Q: What does HSE give for LiSr₂AuO₄ (space group P4/mmm)?
A: The calculated minimum vertical band gap is 2.930 eV.

Q: What does HSE give for Ag4Cd2Si2SeS7 (space group Pm)?
A: The calculated band-gap energy is 2.0 eV.

Q: What does r²SCAN give for BeCdO2 (space group I-42d) (at 3 GPa)?
A: The lowest Γ-point phonon frequency excluding acoustic modes (imaginary reported as negative) is 124.5 1/cm, the relative permittivity εr (electronic contribution, averaged over directions) is 4.233, the isotropically averaged refractive index n(λ → ∞) is 2.058 and the birefringence Δn (ne − no) is -0.016.

Q: What does rVV10 give for YHBr₂ (space group P6₃/mmc) ((0001) biaxial strain, ε = +1.2%)?
A: The strain energy is 2.264 meV/atom and the average in-plane stress (tensile positive) is 1.324 GPa.

Q: What does HSE give for TiRuNiAl (space group F4̄3m) (remark: without LO-TO splitting)?
A: The top zone-centre optical mode is 327 1/cm.

Q: What does r²SCAN give for L12 LaPb₃?
A: The density of electronic states g(E) within roughly 0.4 eV on either side of the Fermi level is 0.564 states/eV per atom, the G_VRH is 23.53 GPa, the polycrystalline Young's modulus (Hill) is 61.40 GPa, the elastic stiffness coefficient c11 is 74.76 GPa, the elastic stiffness coefficient c12 is 41.31 GPa and the elastic stiffness coefficient c44 is 29.57 GPa.

Q: What does TM give for BaMgAsBr (space group P4/nmm)?
A: The hole effective mass (harmonic mean over directions) is 0.994 m_0.

Q: What does GGA-PBEsol give for MgCd₄SeS₄ (space group I4̄)?
A: The conduction-band effective mass is 0.14 m_0.

Task: estimate the DD-RSH-CAM result for NaLiBe2Sb2 (space group P-3m1) (+3.6% uniaxial strain along [11-20], other dimensions held).
Answer: calculated minimum vertical band gap 1.713 eV

Task: estimate the GGA-PBEsol result for CaLaIrZn (space group Amm2).
Answer: atomic volume 24 Å^3/atom

Task: estimate the r²SCAN result for MoSi2-type AlAu2 (space group I4/mmm).
Answer: mass per unit volume 14.23 g cm⁻³, mean nearest-neighbour (NN) spacing 2.732 Å, lattice constant a 3.337 Å, c 8.824 Å and mean distance between the aluminum site and the 10 closest atoms 2.793 Å

Task: estimate the HSE result for Ga₃B₄P₇ (space group I4̄m2) (at 1.5 GPa).
Answer: calculated minimum vertical band gap 1.077 eV

Task: estimate the GGA-PBEsol result for Ga2AlP2As (space group I-4m2) (at 2 GPa) (remark: without LO-TO splitting).
Answer: top zone-centre optical mode 441 1/cm

Task: estimate the PET-OMAD-S (machine-learned potential) result for Ni₂GaAl (space group P4/mmm) (remark: without LO-TO splitting).
Answer: top zone-centre optical mode 325 1/cm

Task: estimate the GGA-PBEsol result for HgZn₄Se₄Te (space group Imm2).
Answer: lowest Γ-point phonon frequency excluding acoustic modes (imaginary reported as negative) 20.66 1/cm, lattice thermal conductivity at 300 K, averaged over x, y and z 2.321 W m-1 K-1 and isotopically pure lattice thermal conductivity κ_pure at 300 K, averaged over x, y and z 2.378 W m-1 K-1

Q: What does MACE-MPA-0+D3(BJ) (machine-learned potential) give for KMg4Sb3 (space group R-3m) (+1% biaxial strain in the (0001) plane)?
A: The strain energy is 1.323 meV/atom and the average in-plane stress (tensile positive) is 0.719 GPa.

Task: estimate the HSE result for HfZrRh₄ (space group F4̄3m).
Answer: lowest Γ-point phonon frequency excluding acoustic modes (imaginary reported as negative) -109.9 1/cm

Q: What does r²SCAN give for LaYPt₂B₂N₂ (space group P4mm)?
A: The density of electronic states g(E) within roughly 0.2 eV on either side of the Fermi level is 0.254 states/eV per atom.

Task: estimate the PET-OMAD-S (machine-learned potential) result for Sr₂ZnHg₃Al₄ (space group Amm2).
Answer: G_VRH 28.25 GPa, polycrystalline Young's modulus (Hill) 72.87 GPa, maximum zone-centre vibrational frequency of the computational cell 267.1 1/cm, mixing energy relative to SrZn₂Al₂ and SrHg₂Al₂ in the I4/mmm structure -4.728 meV/atom, polycrystalline Poisson's ratio ν (Hill average) 0.290 and longitudinal wave speed cL in a polycrystal 3.659 km s⁻¹

Q: What does r²SCAN give for HfZrNiSi3 (space group Amm2) (on the lattice of HfTiNiSi3) (remark: without LO-TO splitting)?
A: The top zone-centre optical mode is 412 1/cm.

Q: What does HISS give for IrAlF₆ (space group R3̄) (remark: doubtful)?
A: The hole effective mass (harmonic mean over directions) is 5.644 m_0.

Q: What does r²SCAN give for CsIrS2 (space group R3m)?
A: The static relative permittivity is 10.

Task: estimate the MS-PBEl result for PdCuS2 (space group Pmna).
Answer: heat of formation -0.2 eV/atom

Q: What does MS-PBEl give for NbZn2 (space group P6/mmm)?
A: The density of electronic states g(E) within roughly 0.2 eV on either side of the Fermi level is 0.334 states/eV per atom and the mean magnitude of the group velocity on the Fermi surface is 4.121 10⁵ m/s.